Formula, Space group, Case, Method, Result
ferroelectric orthorhombic HfO₂, -, Feᵢ defect, r2SCAN, Bader charge of the Fe atom in charge state +5 1.88 e; Bader charge of the Fe atom in charge state +4 1.70 e; Bader charge of the Fe atom in charge state +3 1.46 e; Bader charge of the Fe atom in charge state +2 1.15 e; Bader charge of the Fe atom in charge state +1 0.90 e; Bader charge of the Fe atom in charge state -1 0.26 e
2H-MoTe₂, No. 194, Feᵢ defect, r2SCAN+rVV10, Bader charge of the Fe atom in charge state +1 0.22 e; Bader charge of the Fe atom in charge state 0 0.18 e; Bader charge of the Fe atom in charge state -1 0.19 e